Calculated properties

Ir$_2$Os [Immm, No. 71], (101) surface plane by r²SCAN → work function 5.5 eV